crystal & symmetry & theory & result \\
\hline
CsRbAgP & P21/m & r2SCAN+SOC & valence-band spin splitting 0.00 meV; k-linear spin-splitting coefficient of the valence band 0.00 eV Å; energy separation of the spin-split conduction bands 0.00 meV; CB spin-splitting coefficient α 0.00 eV Å \\
InZrF5 & P21/c & r2SCAN+SOC & valence-band spin splitting 0.00 meV; k-linear spin-splitting coefficient of the valence band 0.00 eV Å; energy separation of the spin-split conduction bands 0.00 meV; CB spin-splitting coefficient α 0.00 eV Å \\
Na$_{2}$PbHgBr$_{6}$ & R3 & r2SCAN+SOC & valence-band spin splitting 17 meV; k-linear spin-splitting coefficient of the valence band 0.20 eV Å; energy separation of the spin-split conduction bands 7 meV; CB spin-splitting coefficient α 0.20 eV Å \\
Sc(NO$_{3}$)$_{3}$·5H$_{2}$O & P$\bar{1}$ & r2SCAN+SOC & valence-band spin splitting 0.00 meV; k-linear spin-splitting coefficient of the valence band 0.00 eV Å; energy separation of the spin-split conduction bands 0.00 meV; CB spin-splitting coefficient α 0.00 eV Å \\
arsenic(III) iodide (AsI$_{3}$) & R$\bar{3}$ & r2SCAN+SOC & valence-band spin splitting 0.00 meV; k-linear spin-splitting coefficient of the valence band 0.00 eV Å; energy separation of the spin-split conduction bands 0.00 meV; CB spin-splitting coefficient α 0.00 eV Å \\
NaLaMgWO$_{6}$ & C2/m & r2SCAN+SOC & valence-band spin splitting 0.00 meV; k-linear spin-splitting coefficient of the valence band 0.00 eV Å; energy separation of the spin-split conduction bands 0.00 meV; CB spin-splitting coefficient α 0.00 eV Å \\
Ag$_{3}$TeSe$_{3}$Br & R3m & r2SCAN+SOC & valence-band spin splitting 0.00 meV; k-linear spin-splitting coefficient of the valence band 0.05 eV Å; energy separation of the spin-split conduction bands 14 meV; CB spin-splitting coefficient α 0.42 eV Å \\
Rb$_{3}$AlH$_{6}$ & Fm$\bar{3}$m & r2SCAN+SOC & valence-band spin splitting 0.00 meV; k-linear spin-splitting coefficient of the valence band 0.00 eV Å; energy separation of the spin-split conduction bands 0.00 meV; CB spin-splitting coefficient α 0.00 eV Å \\
RbLiBeH$_{4}$ & P2$_{1}$/m & r2SCAN+SOC & valence-band spin splitting 0.00 meV; k-linear spin-splitting coefficient of the valence band 0.00 eV Å; energy separation of the spin-split conduction bands 0.00 meV; CB spin-splitting coefficient α 0.00 eV Å \\
Sn(BF$_{4}$)I & C2/m & r2SCAN+SOC & valence-band spin splitting 0.00 meV; k-linear spin-splitting coefficient of the valence band 0.00 eV Å; energy separation of the spin-split conduction bands 0.00 meV; CB spin-splitting coefficient α 0.00 eV Å \\
C$_{16}$H$_{12}$BrClO$_{2}$S & P$\bar{1}$ & r2SCAN+SOC & valence-band spin splitting 0.00 meV; k-linear spin-splitting coefficient of the valence band 0.00 eV Å; energy separation of the spin-split conduction bands 0.00 meV; CB spin-splitting coefficient α 0.00 eV Å \\
SrPt(BO$_{3}$)$_{2}$ & R$\bar{3}$ & r2SCAN+SOC & valence-band spin splitting 0.00 meV; k-linear spin-splitting coefficient of the valence band 0.00 eV Å; energy separation of the spin-split conduction bands 0.00 meV; CB spin-splitting coefficient α 0.00 eV Å \\
strontium metagermanate (SrGeO$_{3}$) & P2$_{1}$/c & r2SCAN+SOC & valence-band spin splitting 0.00 meV; k-linear spin-splitting coefficient of the valence band 0.00 eV Å; energy separation of the spin-split conduction bands 0.00 meV; CB spin-splitting coefficient α 0.00 eV Å \\
C$_{20}$H$_{32}$O$_{6}$ & C2 & r2SCAN+SOC & valence-band spin splitting 0.00 meV; energy separation of the spin-split conduction bands 0.00 meV \\
Ba$_{4}$AsPBr$_{2}$ & P2/m & r2SCAN+SOC & valence-band spin splitting 0.00 meV; k-linear spin-splitting coefficient of the valence band 0.00 eV Å; energy separation of the spin-split conduction bands 0.00 meV; CB spin-splitting coefficient α 0.00 eV Å \\
Sr2Ca(PO4)2 & R-3m & r2SCAN+SOC & valence-band spin splitting 0.00 meV; k-linear spin-splitting coefficient of the valence band 0.00 eV Å; energy separation of the spin-split conduction bands 0.00 meV; CB spin-splitting coefficient α 0.00 eV Å \\